Calculated properties

According to GGA-PBEsol, Al₂N₄ScY in P2/m (-1.5% biaxial strain in the (010) plane) has an energy relative to the unstrained cell of 7.286 meV/atom and a mean in-plane stress, positive in tension of -7.344 GPa.